With DFT-r2SCAN, we obtain for HfZr3Ti2N4 (space group Cm, no. 8) a mean atomic volume of 13.4 Å³ per atom.